Simulation summary

According to r²SCAN+rVV10 on rescaled rev-vdW-DF2 geometries, subsurface interstitial F under the Ni-terminated δ-Ni2Si(100) surface (axes b < a < c, the most weakly bound atom of an adsorbed layer of 9.6 F atoms/nm² (5 per cell), with the others left on the surface, most stable site up to 2.15 Å deep) (remark: the same calculation in rev-vdW-DF2 missed its lab check on pure metals; the layer reconstructs the surface, and other reconstructions may be lower; a whole plane shifted sideways, so it may depend on the slab's size; reference state: metastable, as a structure with another adatom moved lies lower) has an energy relative to the F adatom of 2.67 eV. At the binary-encounter-Bethe (BEB) theory on G0W0 levels//ωB97X-D3(BJ) level, gaseous Ir(hfac)(C2H4) (name: (ethylene)(hexafluoroacetylacetonato)iridium) (remark: not checked against measurements) shows a total ionization cross section at an incident electron energy of 50 eV of 27.6 Å², a total ionization cross section at an incident electron energy of 70 eV of 30.6 Å², a total ionization cross section at an incident electron energy of 100 eV of 31.2 Å², a total ionization cross section at an incident electron energy of 200 eV of 26.6 Å², a total ionization cross section at an incident electron energy of 500 eV of 16.7 Å² and a total ionization cross section at an incident electron energy of 1000 eV of 10.4 Å².